Computed values

* H<sub>2</sub>S-covered zinc-blende ZnS(110) (one molecule per topmost Zn, degree of dissociation into SH and H equal to 1/3), band of the S-H stretch of weakly hydrogen-bonded SH2 bonded to Zn (the lower in wavenumber of 2 such; one mode per cell) at the reacting site after the step S-H* + MoO2Cl2 → S-MoO2Cl* + HCl, supercell cross-section 1.2 nm²: r2SCAN+rVV10 (remark: not checked against measurements; the product may have lower forms) infrared intensity (per cell, field normal to the surface) 20 km/mol
* α-cristobalite SiO<sub>2</sub>(101) surface with 4.9 single silanol groups per nm², band of the O-H stretch of OH bonded to Zn (one mode per cell) at the reacting site before the step Zn-O-H* + Hf(NMe2)4 → Zn-O-Hf(NMe2)3* + HNMe2 (earlier: ZnMe2 binds at O-H and loses Me as CH4, then H2O replaces the grafted group's Me with OH, releasing CH4), supercell cross-section 1.6 nm²: DFT-PBEsol (remark: not checked against measurements) infrared intensity (per cell, field normal to the surface) 4.5 km/mol
* surface-hydroxylated α-Al<sub>2</sub>O<sub>3</sub>(0001) with bridge-bonded OH at an areal density of 15.3 nm⁻², band of the O-H stretch of hydrogen-bonded OH bonded to two Al and Ti (the lower in wavenumber of 2 such; one mode per cell) at the reacting site after the step O-SiMe3* + TiCl4 → O-TiCl3* + SiMe3Cl (earlier: SiMe3(NMe2) binds at O-H and loses NMe2 as HNMe2), supercell cross-section 1.4 nm²: DFT-PBEsol (remark: not checked against measurements; the product may have lower forms; rough, from few k-points) infrared intensity (per cell, summed over both in-plane directions) 1100 km/mol
* bare Mo(110), band of the in-plane vibration of H bonded to three Mo (the lower in wavenumber of 2 such; one mode per cell) at the reacting site before the step OMe* + H* → MeOH (earlier: MeOH dissociates at a bond to H), 1.1 nm² cell: r2SCAN+rVV10 (remark: not checked against measurements) infrared intensity (per cell, field normal to the surface) 0.0 km/mol
* bare Si(001) slab with the (2×1) reconstruction, band of the antisymmetric C-H stretch of CH3 bonded to Si (2 modes per cell) at the reacting site after the step SiH3CH3(g) → SiH2CH3* + H* (at neighbouring atoms of two dimers in one row (bare Ge and bare Ge)), supercell cross-section 2.4 nm²: DFT-PBEsol (remark: not checked against measurements; the product may have lower forms) infrared intensity (per cell, field normal to the surface) 0.1 km/mol
* hydroxylated monoclinic HfO<sub>2</sub>(-111) with terminal and bridging OH densities of 2.3 and 2.3 nm⁻² respectively, band of the bend of OH bonded to two Hf (mixed with the antisymmetric Hf-O stretch of O bonded to two Hf; the 4th highest in wavenumber of 4 such; one mode per cell) at the reacting site after the step O-H* + Hf(OMe)4 → O-Hf(OMe)3* + MeOH, supercell cross-section 1.3 nm²: DFT-PBEsol (remark: not checked against measurements; the product may have lower forms) infrared intensity (per cell, field normal to the surface) 33 km/mol
* OH-terminated amorphous InGaZnO<sub>4</sub> (6.9 OH nm⁻²), band of the bend of OH bonded to Ga and In (the highest in wavenumber of 4 such; one mode per cell) at the reacting site before the step O-H* + WF6 → O-WF5* + HF, supercell cross-section 1.2 nm²: rev-vdW-DF2 (remark: not checked against measurements; one small patch, and a learned potential made the glass) infrared intensity (per cell, field normal to the surface) 4.8 km/mol
* clean (100) face of germanium with p(2×2)-ordered buckled dimers, band of the umbrella of CH3 bonded to N (mixed with the antisymmetric deformation of CH3 bonded to N; 8 modes per cell) at the reacting site after the step Hf(NMe2)4 → Hf(NMe2)3* + NMe2*, supercell cross-section 1.3 nm²: DFT-PBEsol (remark: not checked against measurements; another conformer than in r2SCAN+rVV10; the product may have lower forms) infrared intensity (per cell, field normal to the surface) 4.8 km/mol
* (0001)-oriented β-Si<sub>3</sub>N<sub>4</sub> with 6.0 NH<sub>2</sub> and 6.0 NH surface species per nm², band of the rock of NH2 bonded to Si (2 modes per cell) at the reacting site before the step N-H* + SiMe3Cl → N-SiMe3* + HCl, supercell cross-section 1.5 nm²: DFT-PBEsol (remark: not checked against measurements; rough, from few k-points) infrared intensity (per cell, summed over both in-plane directions) 280 km/mol
* uncovered (0001) face of ruthenium, band of the torsion of CH3 bonded to three Ru (one mode per cell) at the reacting site after the step GaMe3 → GaMe2* + Me*, supercell cross-section 1.0 nm²: r2SCAN+rVV10 (remark: not checked against measurements; the product may have lower forms) infrared intensity (per cell, field normal to the surface) 0.0 km/mol
* hydroxylated (0001) face of La<sub>2</sub>O<sub>3</sub> in the hexagonal phase with an areal density of 10.0 OH per nm², band of the bend of OH bonded to Hf and two La (the 4th highest in wavenumber of 4 such; one mode per cell) at the reacting site before the step O-HfCl3* + H2O → O-HfCl2(OH)* + HCl (earlier: HfCl4 binds at O-H and loses Cl as HCl), supercell cross-section 1.2 nm²: rev-vdW-DF2 (remark: not checked against measurements; one of several forms of this termination; less sure, as it couples to atoms that were held) infrared intensity (per cell, field normal to the surface) 3.9 km/mol
* uncovered (110) face of tungsten, band of the bend of CH bonded to two C and two W (mixed with the bend of CH bonded to two C and W; the highest in wavenumber of 5 such; 2 modes per cell) at the reacting site after the step RuCp2 → Ru(C5H5)* + C5H5*, supercell cross-section 1.1 nm²: rev-vdW-DF2 (remark: not checked against measurements; the product may have lower forms) infrared intensity (per cell, field normal to the surface) 0.1 km/mol